Task: estimate the HSE result for Sn on the Bi site (SnBi) in tetragonal BiOCl.
Answer: transition level above valence band (+1/-1) 2.08 eV and transition level below conduction band (+1/-1) 1.50 eV